Calculated properties

formula	symmetry	system	method	remark	result
Cu$_{2}$ZnSnTe$_{2}$Se$_{2}$	Fmm2, orthorhombic	-	r2SCAN+SOC	The undoped crystal's own electrons and holes change the coefficient by 10 μV/K or more up to 10²⁰ per cm³ at 300 K, up to 10²⁰ at 600 K and up to 10²¹ at 900 K, and the second set's often at heavier doping and lower temperature too. Those values hang on the overlap, and on giving electrons and holes the same relaxation time. r2SCAN can close a real gap. HSE06 gives these bands a gap of 0.19 eV	intrinsic S$_{aa}$(300 K) 36 μV/K; intrinsic S$_{aa}$(600 K) 41 μV/K; intrinsic S$_{aa}$(900 K) 40 μV/K; Seebeck coefficient S$_{b}$ of the undoped material at 300 K -28 μV/K; Seebeck coefficient S$_{b}$ of the undoped material at 600 K -49 μV/K; Seebeck coefficient S$_{b}$ of the undoped material at 900 K -62 μV/K
YP$_{5}$O$_{14}$ (yttrium pentaphosphate)	C2/c, monoclinic	T/K = 300	r2SCAN	-	phonon frequency at 50% of cumulative κ$_{lat}$ (grain size 100 nm) 50 cm-1; phonon frequency at 90% of cumulative κ$_{lat}$ (grain size 100 nm) 249 cm-1
Al$_{2}$TiO$_{5}$ (aluminum titanate)	Cmc2$_{1}$, orthorhombic	-	r2SCAN	-	elastic constant C$_{44}$ 85.8 GPa; elastic constant C$_{55}$ 139 GPa; elastic constant C$_{66}$ 77.7 GPa
PbC$_{4}$NH$_{5}$S$_{2}$	P$\bar{1}$, triclinic	-	r2SCAN+rVV10	-	heat of formation -0.14 eV atom⁻¹
Fe$_{2}$(SeO$_{3}$)$_{3}$ (ferric selenite)	P6$_{3}$/m, hexagonal	-	r2SCAN+U and HSE06	-	wavenumber of the most intense infrared band 655 cm-1; absolute infrared intensity of the most intense band 2926 km/mol; total intensity of the IR-active modes 11609 km/mol; ω$_{LO}$,max 921 cm-1
SrNiTeO6	P312	-	r2SCAN+U	without LO-TO splitting	highest optical phonon frequency at Γ 704 cm-1
buckhornite (Pb$_{2}$BiAuTe$_{2}$S$_{3}$)	-	-	r2SCAN+rVV10	-	phonon contribution to the Helmholtz free energy (T = 50 K) 20 meV per atom; phonon contribution to the Helmholtz free energy (T = 100 K) 12 meV per atom; phonon contribution to the Helmholtz free energy (T = 200 K) -18 meV per atom; phonon contribution to the Helmholtz free energy (T = 298 K) -60 meV per atom; phonon contribution to the Helmholtz free energy (T = 600 K) -231 meV per atom; phonon contribution to the Helmholtz free energy (T = 1000 K) -517 meV per atom
Cu$_{4}$HfSe$_{4}$	I$\bar{4}$2m, tetragonal	-	r2SCAN	-	largest electro-optic tensor element r$_{ij}$ 2.07 pm/V; largest product of the cubed refractive index and the Pockels coefficient 48.5 pm/V; maximum electro-optic figure of merit n³r/ε (ε along the field) 5.26 pm/V